Simulation summary

According to r²SCAN, YNbNi10 (Pmmm) has a NN Ni–Ni separation of 2.31 angstrom, a closest Nb–Ni contact distance of 2.61 angstrom and a closest Y–Ni contact distance of 2.79 angstrom.
According to r2SCAN+rVV10, AmI4 (P-1) has a μ_Am of 6.09 Bohr magnetons.
At the r²SCAN level, Hf3NbRh2 (P4/mmm) shows a DOS at E_F of 0.64 per eV per atom.
According to r²SCAN, ErGa2 (P6/mmm) has an Im ε_inter at ħω = 3 eV of 14 and an Im ε_inter at ħω = 5 eV of 9.8.
According to r²SCAN, Mg6VH16 (Fm-3m) has a main component V_zz of the EFG tensor at Mg of 1.30 ×10²¹ V/m², a quadrupole asymmetry parameter for magnesium of 0.22, an absolute value of the nuclear quadrupole coupling constant of magnesium of 6.24 MHz, a highest Mg NQR frequency of 1.85 MHz, a main component V_zz of the EFG tensor at V of 0.07 ×10²¹ V/m² and a quadrupole asymmetry parameter for vanadium of 0.00.
According to r2SCAN+U, Cs2MnF6 (Fm-3m) has a mean Mn spin magnetic moment including the spin polarization it induces of 3 Bohr magnetons.
Measurements on Bi2O3 (P21/c) find a formation enthalpy of -573.9 kJ/mol, or -1.19 eV/atom. At the r²SCAN level, Bi2O3 (Pm) shows an E_form of -1.17 eV per atom.
At the r²SCAN level, TlRuTeO6 (P312) shows a mean atomic volume of 16.1 A^3/atom.
According to r²SCAN, ScMgIr4 (F-43m) has a mean atomic volume of 16.4 A^3/atom.
According to r²SCAN, CaCd2 (P6_3/mmc) has a ħω_p (intraband, unscreened) of 4.31 eV, a minimum unscreened plasma energy over polarizations of 4.20 eV, an energy of the lowest-lying plasmon of 8.88 eV, a Q_LSP (−ε′/ε″) at 633 nm of 0.79, a solar-weighted absorptance of an optically thick sample of 28 % and a luminous transmittance T_lum for a 10 nm thin film of 30 %.
According to r2SCAN+U, Ba3Hf2MoO9 (C2/m) has a ∂E_g/∂p of -9.4 meV/GPa, a computed derivative of the band gap with respect to ln V of 1.61 eV, a computed volume deformation potential of the minimum direct band gap of 1.58 eV, a relative change in magnetic moment per unit volumetric strain, (dM/M)/(dV/V) of 0.31 and an incompressibility K of 171 GPa.
According to r²SCAN, Ag2AuBi (P4/mmm) has a 4d orbital population per Ag atom (occupied states) of 9.9, an occupied Ag 4d band center relative to the Fermi level of -4.83 eV, a 5d orbital population per Au atom (occupied states) of 9.7, an occupied Au 5d band center relative to the Fermi level of -4.42 eV, a 6s orbital population per Bi atom (occupied states) of 1.9 and an occupied Bi 6s band center relative to the Fermi level of -11.10 eV.
According to r2SCAN shifted to the HSE06 gap, LaBiAl2O6 (Imm2) has a zero-frequency electronic refractive index of 2.16, a high-frequency dielectric constant of 4.66, an index of refraction n for 589 nm light of 2.21, a birefringence in the long-wavelength limit of 0.025, a birefringence (λ = 589 nm) of 0.029 and a ν_d of 32.
At the r²SCAN level, CaMnPdAs2 (I-4m2) shows an E_form of -0.78 eV per atom.
At the r2SCAN+rVV10 level, Cs5AsP4S12 (P4_2/m) shows a density of states effective mass for electrons of 3.4 mₑ, an effective density of states in the conduction band at 300 K of 1.6e+20 cm^-3, an energy separation to the next conduction band of 0.00 eV, an effective mass (holes) of 2.4 mₑ, a hole density-of-states effective mass of 3.2 mₑ and an effective density of states at the valence band edge at 300 K of 1.4e+20 cm^-3.
At the r²SCAN level, BaAg5Al7 (Imm2) shows a mean atomic volume of 18.7 A^3/atom.